DFT results

According to RPBE, an isolated Y adatom on Ni(100) has a distance to the nearest Ni atom (at the easiest hop's saddle) of 2.41 Å, a height above the clean surface's outermost atom (at the easiest hop's saddle) of 1.93 Å, a Bader charge (at the easiest hop's saddle) of 1.32 e and a magnitude of its Hirshfeld spin moment (at the easiest hop's saddle) of 0.23 μB.